Computed values

According to r²SCAN, Ga at the (10-12)[1-210] symmetric tilt grain boundary in hcp Ru (one solute atom per 0.69 nm²) (remark: this method missed its lab check) has a segregation energy from a substitutional site in bulk Ru (negative if bound) (most stable site) of -0.64 eV.